| Crystal | Symmetry | Case | Functional | Remark | Result |
|---|---|---|---|---|---|
| Sc3SbTe2 | C2/m | C2/m configuration | vdW-DF2 | doubtful: it includes the strain energy of another functional's geometry | formation energy -0.97 eV per atom |
| PdIr2Si2 | P-3m1 | - | DFT-PBEsol | - | volume per atom 14.3 Å³ per atom |
| CaTa2O6 | P4/mmm | - | DFT-HSE06 | - | theoretical Eg^dir 4.230 eV |
| YNi2Mg3 | P6/mmm | - | DFT (LDA) | - | density of states within about 0.2 eV of the Fermi energy 0.608 states/eV per atom |